formula  space group  case  functional  substitution energy [eV]
TiNb6Ga  Amm2  Mo substituting for Ti, 1 in 4  r2SCAN+rVV10  0.18
Ba₂In₂O₅  Ima2, orthorhombic  Zn_In defect (6-fold site), sublattice concentration 1/8  r²SCAN  2.29